Calculated properties

When a surface Ga atom (bonded to 4 O, and to N of the adsorbate; 0.7 Å below the adsorbate-free surface's top heavy atom) beside intact adsorbed HfCp(NMe2)3 on amorphous InGaZnO4 bearing 6.9 OH groups per square nanometer (surface coverage 0.86 nm⁻²) is calculated with PBEsol ΔSCF on r2SCAN+rVV10 geometries (remark: its lab check passed, but had no case like this; one small patch, and a learned potential made the glass; the surface is metastable, as it has a lower form; its calibration, in a metal, may not carry over), the E_B(Ga 2p3/2) (adsorbate-free surface E_vac = 0, calibrated to one experimental line) is 1121.55 eV.
When a surface Ga atom (bonded to 3 N, and to C of the adsorbate; 0.2 Å above the adsorbate-free surface's top heavy atom) beside reacted SiMe3(NMe2) (split into C4H12NSi (on Ga and N) and CH3 (on Ga)) on bare GaN(10-10) surface (surface coverage 1.01 nm⁻²) is calculated with HSE06 ΔSCF on r2SCAN+rVV10 geometries (remark: its lab check passed, but had no case like this; its calibration, in a metal, may not carry over; other products may be lower), the E_B(Ga 2p3/2) (adsorbate-free surface E_vac = 0, calibrated to one experimental line) is 1121.91 eV.
When a Ga atom (bonded to O of the surface) of reacted GaMe (split into GaHO (with OH from the slab, with no bond to the surface) and CH3 (on Si)) on α-cristobalite SiO2(101) with 4.9 single silanols per nm² (coverage 0.61 per nm²) is calculated with r2SCAN ΔSCF on r2SCAN+rVV10 geometries (remark: its lab check passed, but had no case like this; its calibration, in a metal, may not carry over; other products may be lower), the E_B(Ga 2p3/2) (adsorbate-free surface E_vac = 0, calibrated to one experimental line) is 1123.98 eV.